compound	case	functional	mean bond length from Mg to the ligand's carboxyl O [Å]	mean bond length from Mg to the ligand's amine N [Å]	mean bond length from Mg to hydroxide [Å]	mean bond length from Mg to water [Å]	number of hydrogen bonds donated to the outer waters	number of hydrogen bonds accepted from the outer waters
water-solvated [Mg(C2H4NO2)(OH)(H2O)3] complex	octahedral, singlet, ligand bound by 1 amine N and 1 carboxyl O; ligand, in any protonation state: glycinate	B3LYP-D4/C-PCM with 12 explicit outer waters	2.089	2.213	2.025	2.120	8	6